Calculated properties

Within HSE06, Pb10Mg2Te3Se6S3 (#139) (remark: doubtful: the cell and its end members may not have kept one structure) is found to have an enthalpy of mixing ΔH_mix from the P4/mmm end members Pb5MgSe3S3 and Pb5MgTe3Se3 of 10.40 meV per atom.